First-principles data

formula, symmetry, system, method, remark, result
zinc-blende ZnSe, F-43m, "In on Zn's site next to a vacancy of Zn, charge -1, atom: Se with 2 Zn at 2.42 Å and 1 In at 2.53 Å, 2.2 Å from the defect", HSE06 ΔSCF on r2SCAN geometries, "such values missed their lab check, which had only other elements", binding-energy shift of the Se 3d photoemission peak from its position in the defect-free material -0.58 eV
the aqueous cleavage of the Sn-O bond of Sn(CH3)(OH)2-OSn(OH)2CH3 (a cluster model of a tin-oxo resist) by acetic acid, -, "3 further explicit waters, etchant at 1 mol/L, a path on which the metal first binds the new group", B3LYP-D4/C-PCM, "this method missed its lab check; rough, as its top isn't a saddle; the metal has fewer neighbors than in many solids, so may react far more easily than its film; the metal may hold too few waters; ωB97M-V's barriers on metals are below measured ones; forms with a further bridge, which can be much lower, were left out", ΔG(lower → upper point) at T = 25 °C using the barrier-determining pair from ωB97M-V 39.6 kJ/mol
"amorphous mixed oxide of indium, gallium and zinc in the atomic proportions 1:1:4", -, "O atom (bonded to 1 In, 1 Ga and 1 Zn; 3.15 Å from the defect) at an O vacancy (charge 0; the missing O was bonded to 3 Zn; nearest metals Zn at 1.6 Å, Zn at 1.7 Å, Zn at 2.1 Å, Zn at 3.0 Å and Zn at 3.0 Å)", DFT-r2SCAN, such values missed their lab check; a learned potential made the glass, electric quadrupole coupling constant C_Q of the O-17 nucleus 3.91 MHz; quadrupole asymmetry parameter η 0.45
BN, -, "B primary knock-on atom (PKA), hexagonal BN structure, bonded to 3 N, 192-atom cell at 0 K, at r2SCAN+rVV10's lattice, kicked about 3° off [10-10], 59° from pointing at a bonded neighbour, on a line that passes 0.1 Å from the N atom 2.9 Å ahead, one trajectory after a recoil of 67.5 eV", RPBE on r2SCAN geometries, not checked against measurements, "highest potential energy of any trajectory frame, referenced to the ideal crystal 45.96 eV"
lone Os ad-atom on Ag(111), -, -, r2SCAN+rVV10, this method missed its lab check on metal adatoms, adsorption energy referenced to the isolated gas-phase atom (negative if bound) -2.938 eV
interstitial O near the interface of SiO2 on Si3N4, -, "5.8 Å into the amorphous SiO2 from interface 1, bonded to 1 O + 1 Si at charge 0, bonded to 2 Si at charge -2", DFT-HSE06, one site in one model; one charge is only metastable; the defect moves or rebonds away from this site; its depth differs with its charge; this method missed its lab check; includes rebonding, mass-weighted structural difference between the equilibrium geometries in charge states -1 and -2 12.3 amu^½ Å
pristine W(110), -, "Cl atom (bonded to 3 W of the surface; one of 2 alike) of reacted WCl6 (split into Cl4W (on W) and 2 × Cl (on W)), coverage 0.88 per nm²", r2SCAN+rVV10, other products may be lower, distance from Cl to the nearest surface W atom 2.49 angstrom; maximum bond length r_max(Cl–W_surf) 2.59 angstrom; height above the topmost non-hydrogen atom of the adsorbate-free surface 1.9 angstrom
HCHO* → HCO* + H* on the Al-terminated D0₂₃ ZrAl₃(110) surface, -, -, rev-vdW-DF2, not checked against measurements, "energy change of the surface reaction, each species adsorbed on its own 0.35 eV"
reaction Cu(acac)2* → Cu(CH3C(O)CHC(CH2)O)(acac)* + H* on Al/Cu-terminated θ-CuAl2(101), -, acac: acetylacetonate, harmonic transition-state theory on RPBE//rev-vdW-DF2, it probably has a faster way to split, "base-10 logarithm of the forward reaction rate constant in s⁻¹ at 200 °C 2.4; base-10 logarithm of the forward reaction rate constant in s⁻¹ at 300 °C 4.1; base-10 logarithm of the forward reaction rate constant in s⁻¹ at 400 °C 5.2; log10 of the reverse reaction rate per site in s⁻¹ at unit coverages and 300 °C 9.0; log10 γ at 300 °C, γ = reaction probability per gas-surface collision 0.0"
"Ta(NMe2)5 adsorbed on hydroxylated wurtzite ZnO(10-10), with 3.0 terminal OH, 3.0 bridging OH and 3.0 H2O per nm²", -, "coverage 0.75 per nm², reacted: TaC10H31N5 (with H from the surface, on O)", HSE06-D3//r2SCAN+rVV10, not checked against measurements; other products may be lower, reactive adsorption energy relative to the gas-phase molecule (negative = exothermic) -1.94 eV
short-circuited WN(0001)/Al₀.₈₆B₀.₁₄N(0001)/WN(0001) capacitor with a wurtzite film and N-terminated electrodes, -, "8 cation planes thick, ordered alloy with zigzag chains of the rarer cation, NiAs-type WN strained to fit the film, abrupt single-domain model, at the interface that the polarization points toward", r2SCAN+rVV10, not checked against measurements; the electrode is strained by up to 5.5%; an electrode reconstructed, distance between the film's outermost cation plane and the first electrode plane 1.82 angstrom; electrode rumpling (first atomic layer) 0.11 angstrom; Q_Bader/A of the electrode's nearer half -7.94 e/nm²; Bader atomic charge averaged over the film's outermost N atoms -2.31 e; maximum height of the film's N atoms above its outermost cation plane -0.54 angstrom
the reaction CH3CH2I* → CH3CHI* + H* on Ru(0001) precovered with 9.8 CO per nm², -, 1.02 nm² cell, harmonic transition-state theory on rev-vdW-DF2, this method missed its lab check on clean surfaces' barriers; any barrier to entering the layer is left out; further bonds break past the saddle, "log10(s_r) at 300 °C, with s_r the reactive sticking coefficient without blocking by the layer -2.5"
α-cristobalite SiO₂(101) with OSiMe3 and OH coverages of 2.4 and 2.4 nm⁻², -, "surface O atom (bonded to H and Si, and to In of the adsorbate; 3.4 Å below the adsorbate-free surface's top heavy atom) beside intact adsorbed InCl3, coverage 0.61 per nm²", r2SCAN+rVV10, one of several forms of this termination, O-H bond distance 0.97 angstrom; O-Si bond distance 1.68 angstrom; O(surface)-In(adsorbate) bond distance 2.23 angstrom
"hydrogen interstitial defect in a-In-W-O, In/W = 14/1", -, 156-atom sample no. 3, HISS, "a learned potential made the glass; the activation energy is too high, to judge by measurements on In-Ga-Zn oxides", "migration energy for long-range transport measured from the global-minimum site, charge state +1 1.53 eV"
MgO, -, "point defect Sn_{Mg}, net spin 1 μB at charge +1 and 0 μB at charge 0", DFT-r2SCAN, one charge is never the lowest (negative U); this method missed its lab check, E(+/0) - E_VBM 3.59 eV; E_CBM - E(+/0) 2.10 eV
β-Si3N4(0001) with 6.0 NH2 and 6.0 NH per nm², -, "surface N atom (bonded to H and Si, and to Sb of the adsorbate; accepting an H bond from N, donating an H bond to N; level with the adsorbate-free surface's top heavy atom) beside the adsorbed product of the step N-H* + Sb(NMe2)3 → N-Sb(NMe2)2* + HNMe2, coverage 0.67 per nm²", r2SCAN+rVV10, the product may have lower forms, "N-H bond distance 1.02 angstrom; N-Si bond distance 1.73 angstrom; N(surface)-Sb(adsorbate) bond distance 2.02 angstrom; length of the hydrogen bond accepted from nitrogen, measured between H and the acceptor 2.31 angstrom; H···N distance of the donated hydrogen bond 2.11 angstrom"